Pt-Al compound PtAl (space group No. 198), free-standing (100) nanofilm (thickness 1.46 nm), 12 atomic layers, both faces Al/Pt-terminated and cut 0.92 Å above the next Al/Pt layer; RPBE on rescaled r2SCAN geometries (remark: not checked against measurements); per-atom excess energy E_exc vs. bulk (0 K) 0.157 eV per atom; (E − E_bulk)/A at 0 K (A the nominal surface area) 1.23 J/m^2
nickel monoaluminide (space group No. 221), freestanding nanowire (growth direction [111], diameter 0.85 nm), 24 atoms per repeat, as Al12Ni12; PBEsol on rescaled r2SCAN geometries (remark: not checked against measurements); per-atom excess energy E_exc vs. bulk (0 K) 0.750 eV per atom; (E − E_bulk)/A at 0 K (A the nominal surface area) 2.18 J/m^2